Calculated properties

We ran PET-OMat-S (machine-learned potential) on PtPdGeSi (Pm, #6) (-3% strain applied along the [100] axis) and found that its energy relative to the unstrained cell is 3.673 meV/atom and its uniaxial stress, positive in tension is -2.507 GPa.
When Nb5N6 (P63/mcm, #193) (+3% biaxial (0001) strain at constant perpendicular cell length) is calculated with MACE-MPA-0 (machine-learned potential), the energy relative to the unstrained cell is 41.48 meV/atom and the mean in-plane stress, positive in tension is 18.21 GPa.
When SiO2 (I4/mmm, #139) (-3% strain applied along the [100] axis) is calculated with non-SCC DFTB (tight binding), the energy relative to the unstrained cell is 0.976 meV/atom and the uniaxial stress, positive in tension is -0.540 GPa.
When Pb2ZrSnO6 (P4mm, #99) (biaxial ε∥ = -0.75%, (100) plane) is calculated with PET-OMat-S (machine-learned potential), the energy relative to the unstrained cell is 1.266 meV/atom and the mean in-plane stress, positive in tension is -1.899 GPa.
We ran DFT-PBE on InGaPSb (P3m1, #156) (biaxial ε∥ = +2.4%, (0001) plane) and found that its energy relative to the unstrained cell is 11.17 meV/atom and its mean in-plane stress, positive in tension is 2.591 GPa.
When zinc-blende ZnS ([110] axis strained by +1%, remaining dimensions unchanged) is calculated with PBE+D3(BJ), the energy relative to the unstrained cell is 0.737 meV/atom and the uniaxial stress, positive in tension is 1.298 GPa.
We ran DFT-PBEsol on B2NAs (P-4m2, #115) (+1% biaxial (110) strain at constant perpendicular cell length) and found that its energy relative to the unstrained cell is 2.851 meV/atom and its mean in-plane stress, positive in tension is 4.966 GPa.
We ran PBE+D3(BJ) on B1 CaSe ([001], [110] shear strain component = +3.38%) and found that its energy relative to the unstrained cell is 2.449 meV/atom and its shear stress is 0.915 GPa.
We ran EAM (force field) on CoPd (P3m1, #156) (+2.4% strain applied along the [0001] axis) and found that its energy relative to the unstrained cell is 4.459 meV/atom and its uniaxial stress, positive in tension is 4.521 GPa.
We ran PET-OMAD-S (machine-learned potential) on α-Sn (-0.8% strain applied along the [001] axis) and found that its energy relative to the unstrained cell is 0.250 meV/atom and its uniaxial stress, positive in tension is -0.280 GPa.
When TiAl2 (Cmmm, #65) (+1.2% strain applied along the [100] axis) is calculated with MEAM (force field), the energy relative to the unstrained cell is 0.861 meV/atom and the uniaxial stress, positive in tension is 1.397 GPa.
We ran Tersoff (force field) on SiGe (I-4m2) (+2% uniaxial strain along [110]) and found that its energy relative to the unstrained cell is 2.866 meV/atom and its uniaxial stress, positive in tension is 2.162 GPa.
We ran DFT-PBE on Sc4InN5 (R-3m, #166) (biaxial ε∥ = +0.8%, (0001) plane) and found that its energy relative to the unstrained cell is 1.970 meV/atom and its mean in-plane stress, positive in tension is 3.498 GPa.
We ran PBE+D3(BJ) on Pb9TiO11 (P4, #75) (biaxial ε∥ = -2.25%, (001) plane) (remark: doubtful) and found that its energy relative to the unstrained cell is 5.454 meV/atom.
When a sheet of Ga3Se2S (-1.5% biaxial strain in its plane) is calculated with DFT-PBE, the energy relative to the unstrained cell is 4.527 meV/atom and the mean in-plane stress, positive in tension is -1.457 N/m.
When PbSn2C3 (P3m1, #156) (-3% strain applied along the [0001] axis) is calculated with DFT-PBEsol, the energy relative to the unstrained cell is 12.28 meV/atom and the uniaxial stress, positive in tension is -7.649 GPa.